DFT results

According to TASK, the H interstitial at the SiO2/Si0.75Ge0.25(110) interface (Si0.75Ge0.25 strained to Si) (d = 0.6 Å from interface 2 into Si0.75Ge0.25, q = +1: 2 Si neighbours, q = -1: 1 Si neighbours) (remark: one site in one model; shallow levels aren't counted) has a stable charge with the Fermi level at the VBM of Si0.75Ge0.25 of 1 e and a stable charge with the Fermi level at the CBM of Si0.75Ge0.25 of -1 e.